We ran r2SCAN+rVV10 on the reaction P(SiH3)3(g) + Cl* → P(SiH3)2* + SiH3Cl(g) (exchange with a surface group; the two bonds swap partners) at a surface Ge atom on Cl-terminated Ge(111) (A = 1.25 nm² per surface cell) (remark: the saddle covers only part of the step) and found that its d(P–Ge) at the TS (bond formed) is 2.42 Å, its d(Si–Cl) at the TS (bond formed) is 2.27 Å, its TS bond length of the P–Si bond that is cleaved is 2.49 Å, its TS bond length of the Ge–Cl bond that is cleaved is 3.36 Å and its lower bound on the imaginary mode frequency at the first-order saddle point is 174 cm-1.